Computed values

Calculations on Cs2TiCl6 (Fm-3m, No. 225) (gap: G0W0) with the Bethe-Salpeter equation (on r²SCAN's bands) yield a binding energy of the lowest singlet exciton by the Bethe-Salpeter equation of 1.914 eV, a separation of the first bright exciton from the lowest singlet of 413 meV, a total oscillator strength of the first bright exciton of 0.68 per nm³, a best-polarised oscillator strength of the first bright exciton of 0.7 per nm³ and a height of the lowest singlet exciton above the lowest triplet of 179.4 meV.